Calculated properties

Within DFT-PBEsol, randomly placed P atoms on Al sites in NiAl (nickel monoaluminide) (space group Pm-3m) (2.8 per 100 lattice sites, or 6% of the Al sites) is found to have a density of states at the Fermi level of 0.38 states/(eV atom).
Within PBEsol on HSE06 geometries, a hydrogen–magnesium defect pair (H<sub>i</sub>–Mg<sub>C</sub>) in diamond (carbon) (charge +1, spin 1, about C3v symmetry, nucleus: Mg with 1 H at 1.58 Å and 10 C at 1.82 to 2.59 Å, part of the defect, 1.82 Å from the atom with the most spin) is found to have a quadrupole coupling eQVzz/h of ²⁵Mg of 16.9 MHz and a net spin on the atom (in its Voronoi cell) of 0.096 electrons.
A scandium–carbon defect pair (Sc<sub>Hf</sub>–C<sub>O</sub>) in HfZrO<sub>4</sub> (hafnium zirconate) (space group Pc) (polar orthorhombic phase, Hf and Zr in alternate (001) planes, charge +2, spin 1/2, on the O site with 1 Hf and 2 Zr at a mean 2.11 Å, about C1 symmetry, nucleus: Zr with 7 O at 2.09 to 2.26 Å, 3.21 Å from the atom with the most spin) was studied in r2SCAN on HSE06 geometries (remark: the isotropic part lacks core polarization; in a test radical the isotropic part was over 25% off the all-electron value), where its axial ⁹¹Zr hyperfine coupling b (A∥ = a + 2b) equals -1.97 MHz.
Within harmonic transition-state theory on r2SCAN+rVV10//rev-vdW-DF2, the surface reaction Si<sub>2</sub>H<sub>6</sub>(ads) → 2 SiH<sub>3</sub>(ads) on Si-terminated NbSi<sub>2</sub>(10-12) with 7.8 CH<sub>3</sub>O per nm² coadsorbed (1.53 nm² cell) (remark: the same calculation in rev-vdW-DF2 missed its lab check on clean surfaces' barriers; the surface itself rearranges; an adsorbed state may be short-lived; it may split as it lands; the barrier may be too low, as DFT didn't follow the whole path) is found to have a log10 of the forward rate constant in s⁻¹ (200 °C) of -20.7, a log10 of the forward rate constant in s⁻¹ (300 °C) of -15.2 and a log10 of the forward rate constant in s⁻¹ (400 °C) of -11.3.
Within optB88-vdW//rev-vdW-DF2, the reaction Al(CH3CH(CH2)CH3)(Cp)* → Al(Cp)* + CH3CH(CH2)CH3* on Al/Cu-terminated η2-CuAl(001) (axes b < c < a) (remark: this method puts whole depositions too far uphill) is found to have a reaction energy (each species adsorbed separately) of -0.22 eV.
Re cluster with 5 atoms on Ta(110) (lowest form found, unreacted with the surface) was studied in r2SCAN+rVV10 (remark: this method missed its lab check), where its binding energy per atom against isolated adatoms (positive if bound) equals 0.20 eV, its energy per atom relative to the bulk metal equals 0.76 eV, its binding energy per atom against free atoms (positive if bound) equals 7.20 eV and its energy to split into adsorbed clusters of 3 and 2 atoms equals 0.98 eV.
Ir on Al's site in InAl3As4 (space group P-43m) (an ordered alloy, with the pure elements as reservoirs) was studied in rev-vdW-DF2 with HSE06 band edges (remark: not checked against measurements), where its formation energy with Fermi level in mid gap equals 2.80 eV and its most stable charge with Fermi level in mid gap equals 0.00 e.
Within DFT-r2SCAN, a tantalum–silicon defect pair (Ta<sub>Zr</sub>–Si<sub>Zr</sub>) in monoclinic zirconium(IV) oxide (charge -1) (remark: such values missed their lab check) is found to have an initial-state O 1s binding-energy shift from the perfect crystal (one atom 3.1 Å from the defect's centre) of -0.69 eV, an initial-state O 1s binding-energy shift from the perfect crystal (one atom 3.2 Å from the defect's centre) of 0.12 eV, an initial-state O 1s binding-energy shift from the perfect crystal (one atom 3.3 Å from the defect's centre) of -0.70 eV, an initial-state O 1s binding-energy shift from the perfect crystal (one atom 3.4 Å from the defect's centre) of -0.03 eV, an initial-state O 1s binding-energy shift from the perfect crystal (one atom 3.5 Å from the defect's centre) of -0.03 eV and an initial-state O 1s binding-energy shift from the perfect crystal (one atom 3.7 Å from the defect's centre) of 0.04 eV.
the F-43m phase of AlAs with Sn-for-Al substitution at 6.25% of the Al positions (doping level 1.4×10²¹ cm⁻³) (periodic array of neutral dopants, at the undoped r2SCAN lattice, no spin-orbit coupling) was studied in DFT-r2SCAN (remark: the same calculation in HSE06 missed its lab check), where its optical effective mass (undoped host with as many electrons in rigid bands) equals 0.440 m_e and its unscreened plasma energy (undoped host with as many electrons in rigid bands) equals 2.07 eV.
Within DFT-HSE06, S migration by the interstitial mechanism in cubic BAs (space group F-43m) (path: the lowest for long-range travel, charge 0) (remark: an unconfirmed saddle; not checked against measurements) is found to have a lowest principal value of the saddle's elastic dipole less the ground state's orientation average (positive if it expands the crystal) of -13.7 eV, a middle principal value of the saddle's elastic dipole less the ground state's orientation average (positive if it expands the crystal) of 4.5 eV and a highest principal value of the saddle's elastic dipole less the ground state's orientation average (positive if it expands the crystal) of 16.9 eV.
the gas-phase abstraction Ru(C2H5)Cp(CO)2 + F → Ru(CH3CH)Cp(CO)2 + HF was studied in ωB97X-D3(BJ), where its C-H distance (reacting bond in the first reactant) equals 1.10 Å, its C-H Mayer bond order (reacting bond in the first reactant) equals 0.95, its Hirshfeld charge on the Ru in the first reactant equals 0.33 e and its Hirshfeld charge on the C at the reaction site in the first reactant equals -0.20 e.
Within DFT-r2SCAN, a Ga atom (bonded to 4 O; 3.51 Å from the defect) at an O vacancy (charge 0; the missing O was bonded to 2 Ga and 1 Zn; nearest metals Ga at 1.7 Å, Zn at 1.7 Å, Ga at 2.4 Å, Ga at 3.2 Å and Ga at 3.5 Å) in amorphous oxide of Ga and Zn in the atomic ratio 2:1 (remark: such values missed their lab check; a learned potential made the glass) is found to have a quadrupole coupling C_Q of ⁷¹Ga of 25.9 MHz and a field-gradient asymmetry η of 0.46.
the step Al(C<sub>2</sub>H<sub>5</sub>)<sub>3</sub>I* + Cu* -> Al(C<sub>2</sub>H<sub>5</sub>)<sub>2</sub>I* + Cu(C<sub>2</sub>H<sub>5</sub>)* over Al/Cu-terminated θ CuAl<sub>2</sub>(101) was studied in harmonic transition-state theory on r2SCAN+rVV10//rev-vdW-DF2 (remark: the same calculation in rev-vdW-DF2 missed its lab check on barriers; a bond is so stretched that an adsorbate may be little more than its pieces; a lower path, on which other bonds change too, may exist; only an estimate, as no saddle converged), where its log10 of the backward rate constant in s⁻¹ (300 °C, per site at unit coverages) equals -0.3.
A sulfur–platinum defect pair (S<sub>Si</sub>–Pt<sub>Si</sub>) in Si (elemental silicon) (net spin 1 μB at charge +1 and 2 μB at charge 0) was studied in DFT-r2SCAN (remark: the spin is unsure; other motions may carry the capture; from an extrapolated curve; such barriers missed their lab check, and real ones can be far lower), where its Marcus capture barrier (hole capture at charge 0) equals 0.42 eV.
Within r2SCAN+rVV10, a zero-bias MIM junction of FE HfO<sub>2</sub>(001) (Pca2_1) with W(110) on both sides (8 cation planes thick, bcc W strained to fit the film, abrupt single-domain model, polarization counted from cubic fluorite, with 1/2 O removed for each outermost cation at its top interface, polarized away from the top interface) (remark: the same calculation in HSE06 missed its lab check) is found to have an electron barrier (interface that the polarization points away from) of 1.85 eV, an electron barrier (interface that the polarization points toward) of 2.40 eV, a hole barrier (interface that the polarization points away from) of 3.14 eV and a hole barrier (interface that the polarization points toward) of 2.59 eV.
An O atom (neighbours Ga at 1.82 Å (which has 4 O), Ga at 1.86 Å (4 O), Zn at 2.03 Å (4 O)) in amorphous oxide of Ga and Zn in the atomic ratio 5:1 (defect-free, quenched sample 8, 1 eV broadening, energy scale calibrated to ZnO's measured peak) was studied in r2SCAN with half a core hole (remark: such values missed their lab check; a learned potential made the glass), where its onset of the O K-edge absorption (where the cross-section reaches 0.25 Mb) equals 532.58 eV, its centroid of the O K-edge absorption (over 528 to 548 eV) equals 539.11 eV, its peak energy of the O K-edge absorption (1st of 4 peaks) equals 534.1 eV, its peak energy of the O K-edge absorption (2nd of 4 peaks) equals 536.9 eV, its peak energy of the O K-edge absorption (3rd of 4 peaks) equals 539.6 eV and its peak energy of the O K-edge absorption (4th of 4 peaks) equals 546.3 eV.
CuBe (space group Pm-3m) (in tension along [110], other stresses relaxed) was studied in DFT-PBEsol (remark: past the first instability in r2SCAN), where its true tensile stress (at 22.5% tensile strain) equals 30.8 GPa and its true tensile stress (at 25% tensile strain) equals 30.0 GPa.
Within LAK on r2SCAN geometries, an In atom (bonded to 6 O; 2.50 Å from the defect) at an O vacancy with one H 4.1 Å away (charge -1; as H on metal; the missing O was bonded to 2 In and 2 Zn; the metals nearest to the vacant site are Zn at 1.6 Å, In at 1.8 Å, In at 2.5 Å, In at 3.1 Å and Zn at 3.3 Å) in amorphous oxide of In and Zn in the atomic ratio 1:1 (remark: such values missed their lab check, which had only other elements; a learned potential made the glass; metals trap two of the electrons, and in HSE06 such forms are almost never as stable as charge +1) is found to have a quadrupole coupling C_Q of ¹¹⁵In of 114 MHz.
Migration of the osmium interstitial in IrSi (iridium monosilicide) (space group Pnma) (axes b < a < c) was studied in optB86b-vdW on r2SCAN geometries (remark: not checked against measurements), where its migration barrier (along [010]) equals 2.15 eV, its migration barrier (within the (001) plane) equals 2.45 eV, its migration barrier (in all three dimensions) equals 2.45 eV and its solution energy at the highest saddle (against bulk Os) equals 4.79 eV.
A C atom (in C3H7O; bonded to 3 H and C; one of 2 alike) of the adsorbed product of the step Ti(OiPr)4 → Ti(OiPr)3* + OiPr* on bare (101) surface of anatase TiO<sub>2</sub> (coverage 0.86 per nm²) was studied in r2SCAN+rVV10 (remark: the product may have lower forms), where its bond length C-H equals 1.09 Å, its bond length C-C equals 1.52 Å and its height above the adsorbate-free surface's top heavy atom equals 2.4 Å.
atomic fluorine incorporated interstitially just below the Si-terminated (10-12) facet of TaSi<sub>2</sub> (the most weakly bound atom of an adsorbed layer of 9.8 F atoms/nm² (10 per cell), with the others left on the surface, most stable site 2.15 to 4.3 Å deep) was studied in rev-vdW-DF2 (remark: the layer reconstructs the surface, and other reconstructions may be lower; metastable, as a structure with a displaced host atom lies lower), where its vibrational frequency of F in the fixed host (lowest of three modes) equals 227 cm⁻¹, its vibrational frequency of F in the fixed host (middle of three modes) equals 272 cm⁻¹ and its vibrational frequency of F in the fixed host (highest of three modes) equals 381 cm⁻¹.
The band of the skeletal bend at Si bonded to four O (mixed with the skeletal bend at O bonded to C and Si; the lower in wavenumber of 2 such; 5 modes per cell) at the reacting site after the step O-H* + Si(OEt)4 → O-Si(OEt)3* + EtOH on amorphous InGaZnO<sub>4</sub> surface carrying 6.9 × 10¹⁴ OH/cm² (1.2 nm² cell) was studied in r2SCAN+rVV10 (remark: such values missed their lab check in r2SCAN+rVV10; one small patch, and a learned potential made the glass; the product may have lower forms; less sure, as it couples to atoms that were held), where its harmonic wavenumber of the band's lowest mode equals 364 cm-1, its harmonic wavenumber of the band's highest mode equals 440 cm-1, its harmonic wavenumber (as seen by a field normal to the surface) equals 401 cm-1 and its harmonic wavenumber (as seen by a field parallel to the surface) equals 391 cm-1.
Within r2SCAN on r2SCAN+rVV10 geometries, a C atom (in C11H10Co2O5; bonded to O and Co, and to Cu of the surface; C-O 1.16 Å, C-Co 1.76 Å, C-surface Cu 2.19 Å; one of 2 alike) of the adsorbed product of the step CCTBA → CO* + C11H10Co2O5* (CCTBA dissociates at its Co-C bond) on bare (111)-oriented copper surface (coverage 1.14 per nm²) (remark: the product may have lower forms) is found to have a Bader charge of C (ground state) of 0.84 e, a Bader charge of C (with the core hole, counting its charge) of 0.20 e and an adsorbate's gain of Bader electrons with the core hole (which overstates the charge transfer) of 0.92.
Within PBE0-D3(BJ) on r2SCAN+rVV10 geometries, the reaction Ta-N + HBr → Ta-Br + H-N of one molecule with one Ta-N bond in Ta<sub>3</sub>N<sub>5</sub> in non-crystalline form (at one 2.12 Å bond picked as typical, with the attacked Ta bonded to 6 N, and the leaving N to 4 Ta at angles of 88°, 99° and 171° to the bond) (remark: the same calculation in r2SCAN+rVV10 missed its lab check on reaction energies; a learned potential made the glass; other bonds change too; the search is unsure in glasses with a metal) is found to have a reaction energy (from the free gas and the empty glass, negative if favourable) of 1.54 eV.
gaseous Sn(OMe)4 (name: tetramethoxotin) was studied in binary-encounter-Bethe (BEB) theory on G0W0 levels//ωB97X-D3(BJ) (remark: not checked against measurements), where its total electron-impact ionization cross section at 12 eV equals 0.541 Å², its total electron-impact ionization cross section at 15 eV equals 2.34 Å², its total electron-impact ionization cross section at 20 eV equals 7.03 Å², its total electron-impact ionization cross section at 30 eV equals 14.2 Å², its total electron-impact ionization cross section at 50 eV equals 20.7 Å² and its total electron-impact ionization cross section at 70 eV equals 22.5 Å².
An O atom (bonded to 3 In; 2.97 Å from the defect) at an O vacancy (charge 0; the missing O was bonded to 2 In and 1 Ga; nearest metals Ga at 1.6 Å, In at 1.8 Å, In at 2.5 Å, In at 3.3 Å and In at 3.5 Å) in amorphous In-Ga-Zn oxide (In:Ga:Zn = 4:1:1) was studied in DFT-r2SCAN (remark: not checked against measurements; a learned potential made the glass; with the core hole its sign may differ), where its initial-state O 1s binding-energy shift (relative to its element's mean in the defect-free film) equals -0.19 eV and its initial-state O 1s binding-energy shift (relative to the same atom without the defect) equals 0.06 eV.
the TS geometry for migration of atomic oxygen into Ru(10-10) (the most weakly bound atom of an adsorbed layer of 14.4 O atoms/nm² (10 per cell), with the others left on the surface, between its most stable site up to 2.15 Å deep and that 2.15 to 4.3 Å deep) was studied in rev-vdW-DF2, where its height of O above the clean surface's top atoms equals -2.86 Å, its distance from O to the nearest Ru equals 1.88 Å, its distance from O to the nearest other O of the layer equals 4.28 Å and its Bader charge of O equals -0.94 e.
Within rev-vdW-DF2 on r2SCAN+rVV10 geometries, one He atom in MgSiO<sub>3</sub> in non-crystalline form (at one cell's bottleneck, in a ring of 2 Mg, 3 Si and 5 O atoms, centred 1.75 Å from the nearest atom of the undisturbed glass, closest contact He to O 2.10 Å) (remark: not checked against measurements; a learned potential made the glass) is found to have a barrier to permeation (highest point of the easiest path through the glass, relative to the free gas) of 1.19 eV and a barrier to diffusion (highest point of the easiest path through the glass, relative to the lowest site) of 1.06 eV.
Within r2SCAN ΔSCF on r2SCAN+rVV10 geometries, a C atom (in C7H14HfN3; bonded to 3 H and N; one of 2 alike) of the adsorbed product of the step O-Hf(C5H5)(NMe2)2* + N2H4 → O-Hf(C5H5)(NMe2)(NHNH2)* + HNMe2 (earlier: HfCp(NMe2)3 binds at O-H and loses NMe2 as HNMe2) on SiO<sub>2</sub>(101) (α-cristobalite, single SiOH: 4.9 nm⁻²) (coverage 0.61 per nm²) (remark: not checked against measurements; the product may have lower forms) is found to have a core-level C 1s binding-energy shift (relative to C bonded to 3 H and N in gaseous HfCp(NMe2)3) of 0.39 eV, an initial-state part of the C 1s shift (relative to C bonded to 3 H and N in gaseous HfCp(NMe2)3) of 0.92 eV and a final-state (screening) part of the C 1s shift (relative to C bonded to 3 H and N in gaseous HfCp(NMe2)3) of -0.53 eV.
germanium atom replacing rhodium at the Σ3 [1-10](112) symmetric tilt grain boundary in RhAl of CsCl type (substituting on the most open Rh site, one solute atom per 0.87 nm²) was studied in DFT-r2SCAN (remark: not checked against measurements), where its segregation energy from a substitutional site in bulk RhAl (negative if bound) equals -0.63 eV.
h-BN-like BeO with 4.17% Mg substitution on the cation sublattice, layers constrained to be planar (stress-free, one quasi-random Be46Mg2O48 cell) was studied in DFT-r2SCAN (remark: not checked against measurements), where its energy relative to the wurtzite phase equals 263.7 meV per formula unit.
the Pt(CH<sub>2</sub>CHCH<sub>2</sub>) + O → Pt(CH<sub>2</sub>CCH<sub>2</sub>) + OH reaction with all species adsorbed on Pt(111) was studied in optB88-vdW//rev-vdW-DF2 (remark: this method puts whole depositions too far uphill), where its reaction energy (each species adsorbed separately) equals 0.35 eV.